{"formula": "sapphire (aluminum oxide)", "case": "O–La complex (O_i–La_Al), q = -2", "xc": "r²SCAN", "remark": "such values missed their lab check, which had only other elements", "initial-state ΔEB(Al 2p), defective minus perfect crystal, for a single atom 1.6 Å from the defect centre (lower signed value of 2 site types there) [eV]": -0.86, "initial-state chemical shift of the aluminum 2p binding energy, referenced to the perfect lattice, for the atom with the higher value of 2 distinct kinds lying 1.6 Å from the centre of the defect [eV]": -0.63, "ΔEB(Al 2p) w.r.t. perfect bulk (initial-state approx., 1 atom, 1.9 Å from defect center) [eV]": -0.48, "ΔEB(Al 2p) w.r.t. perfect bulk (initial-state approx., 1 atom, 2.4 Å from defect center) [eV]": -0.59, "ΔEB(Al 2p) w.r.t. perfect bulk (initial-state approx., 1 atom, 3.4 Å from defect center) [eV]": -0.59, "ΔEB(Al 2p) w.r.t. perfect bulk (initial-state approx., 1 atom, 3.5 Å from defect center) [eV]": -0.42}